DFT results

PBEsol predicts that the V_In⁰ defect in In2 Mg1 Zr9 [P4/mmm] (24-atom cell) has a density of electronic states g(E) within roughly 0.4 eV on either side of the Fermi level of 1.082 states/eV per atom.